Crystal & Space group & System & Theory & Remark & Result \\
\hline
EuCd11 & I41/amd & neutral Cd interstitial, 24-atom cell & DFT (PBEsol) & - & largest displacement magnitude among host-lattice atoms 0.919 Å \\
2H-barium nickelate & P6$_3$/mmc & - & HSE06 hybrid DFT & - & C44 2.33 GPa; ν$_{VRH}$ 0.382 \\
ZrRuAl & #63 & (100) surface, 6.1 Å thick film & HSE06 hybrid DFT & doubtful: it includes the strain energy of another functional's geometry & γ$_{surf}$ 2.18 J/m² \\
Pd$_5$Sn & - & (110)-oriented slab, thickness ≈ 9 Å, indexed as {111} in the underlying cubic cell, Cu substituted for the outermost Pd & HSE06 hybrid DFT & - & density of electronic states g(E) within roughly 0.2 eV on either side of the Fermi level 0.263 states/eV per atom \\
ZrP$_2$O$_6$F$_2$ & - & neutral F monovacancy in a sheet, 33-atom simulation cell & HISS & - & theoretical maximum bandgap in the neighbourhood of the Fermi energy 4.206 eV; theoretical ε(lowest unoccupied) − ε(highest occupied) 4.206 eV; net spin magnetization integrated over the cell 1 μ_B; maximum site-projected spin moment 0.156 μ_B \\
TiNb$_3$Ga$_2$ & - & (010)-oriented slab, slab thickness of about 13 Å, indexed in the ordered cell, Ga atoms nearest the surface replaced with Zn & BEEF-vdW & - & density of electronic states g(E) within roughly 0.2 eV on either side of the Fermi level 0.839 states/eV per atom \\
CuPtF$_6$ & #148 & (10$\bar{1}$0) surface, 5.8 Å thick film & r2SCAN meta-GGA & - & total magnetic moment per atom 0.12 Bohr magnetons per atom \\
Au$_3$In$_4$Sn$_2$ & #119 & - & DFT (PBEsol) & - & C44 24.75 GPa; ν$_{VRH}$ 0.367; speed of sound (longitudinal, polycrystalline) 3.185 km/s; polycrystalline shear wave velocity 1.459 km/s; elastic-constant Debye temperature T$_D$ 170.2 K \\